First-principles data

| crystal | space group | method | least direct gap within one spin by G0W0 from HSE06 [eV] | splitting of the conduction edge between the spins by G0W0 from HSE06 [eV] | band gap by G0W0 from HSE06 [eV] | splitting of the valence edge between the spins by G0W0 from HSE06 [eV] |
|---|---|---|---|---|---|---|
| Mn3Li2F8 | P-1, triclinic | G₀W₀@HSE06 | 7.84 | 0.26 | 7.53 | 0.28 |
| VCuP2S6 | P1, triclinic | G₀W₀@HSE06 | 2.24 | 0.85 | 2.08 | 0.28 |
| FeMg3O4 | C2/m, monoclinic | G₀W₀@HSE06 | 4.01 | 0.00 | 3.81 | 0.00 |
| GeV2O6 | P-1, triclinic | G₀W₀@HSE06 | 2.66 | 0.55 | 2.25 | 1.50 |
| Ti8O13 | R-3, rhombohedral | G₀W₀@HSE06 | 2.02 | 0.00 | 2.02 | 0.00 |